First-principles data

CH$_3$ adsorbed on the (110) face of molybdenum with an existing adlayer of 2.3 acac/nm², 1.75 nm² cell, acac: acetylacetonate
functional: rev-vdW-DF2
remark: the layer has a lower arrangement that the search missed
shortest C-Mo distance (adsorbate C, surface Mo): 2.27 Å
r$_{max}$(C–H), adsorbate-internal bonds: 1.13 Å

hydrogen-passivated silicon (110) surface outside the reaction site, reaction CH3* + H* → CH4(g) (recombinative desorption) at two top atoms that face each other across a trough (Ge-CH3 and Ge-H), 1.25 nm² cell
functional: RPBE//r²SCAN+rVV10
remark: r2SCAN+rVV10 missed its lab check on barriers; a state with two lone dangling bonds may have a lower, spin-polarized form
activation barrier from the start of the path: 2.21 eV
ΔE‡_rev (adsorbed products): 1.36 eV

regular O atom (as a self-trapping site) near the interface of amorphous HfO2 on amorphous SiO2, 1.1 Å into the amorphous HfO2 from interface 1, at a site bonded to 2 Hf
functional: HSE06
remark: one site in one model; a metastable level; the glass itself may hold the carrier; this method missed its lab check
E(+2/+1) − E$_V$, with E$_V$ of amorphous HfO$_2$: 0.57 eV
CTL (+2/+1) depth below the a-HfO$_2$ CBM: 4.98 eV
E(+2/+1) − E$_V$, with E$_V$ of amorphous SiO$_2$: 1.39 eV
CTL (+2/+1) depth below the a-SiO$_2$ CBM: 6.08 eV
E(+1/0) − E$_V$, with E$_V$ of amorphous HfO$_2$: 0.13 eV
CTL (+1/0) depth below the a-HfO$_2$ CBM: 5.43 eV

gallium(III) phosphide (GaP), $\mathrm{O_{P}}$-$\mathrm{Zn_{Ga}}$ pair, charge -1, spin 1/2, about Cs symmetry, nucleus: O with 2 Ga at 1.94 Å and 1 Zn at 2.12 Å, part of the defect, 2.75 Å from the atom with the most spin
functional: HSE06
remark: this charge is never the stable one
¹⁷O isotropic hyperfine coupling constant: -177 MHz
¹⁷O anisotropic hfi parameter (A∥ − a)/2: -8.43 MHz
¹⁷O quadrupolar coupling constant C$_Q$: 5.41 MHz
EFG asymmetry parameter η: 0.61
local spin population from Voronoi analysis: 0.102 electrons
l = 0 projected spin population in the atom's PAW sphere: 0.019 electrons

gas-phase abstraction Ru(cod)(CO)3 + O → Ru(cyclo[CH2CH2CHCHCH2CHCHCH])(CO)3 + OH, cod: 1,5-cyclooctadiene
functional: r²SCAN-D4//ωB97X-D3(BJ)
remark: the same calculation in ωB97M-V missed its lab check on activation energies; the saddle lies below the separated products
activation enthalpy at 298 K relative to the separated reactants on the triplet surface: -133.1 kJ/mol

Ta(CH$_3$OH)(CH$_3$O)$_4$(NH) adsorbed on the nitrogen-terminated (10$\bar{1}$1) face of epsilon-phase TaN
functional: RPBE//rev-vdW-DF2
remark: the same calculation in rev-vdW-DF2 missed its lab check; some starts fell apart, so it may be short-lived
formation energy w.r.t. Ta(s) + CH$_4$(g) + H$_2$O(g) + NH$_3$(g) + H$_2$(g): 2.04 eV

TiO$_2$ glass, reaction Ti-O + H2S → Ti-SH + H-O of one molecule with one Ti-O bond, lowest found in a search over such bonds
functional: r²SCAN on r²SCAN+rVV10 geometries
remark: the same calculation in r2SCAN+rVV10 missed its lab check on reaction energies; a learned potential made the glass; the search is unsure in glasses with a metal; the attacked bond doesn't fully break; includes a lasting rearrangement of the glass
energy of the product minus that of the free molecule plus the empty glass: 0.36 eV

fluorinated bixbyite In$_2$O$_3$(111), F areal density 3.4 × 10¹⁴ cm⁻², reaction In(tfac)* + 2 F* → In vacancy + InF2(tfac)(g) (tfac = trifluoroacetylacetonate) at a top In atom (originally bonded to 3 O and 3 F), 1.78 nm² cell
functional: HSE06-D3(BJ)//r²SCAN+rVV10
remark: not checked against measurements; a state may be metastable
ΔE$_{des}$ of the etch product: 5.66 eV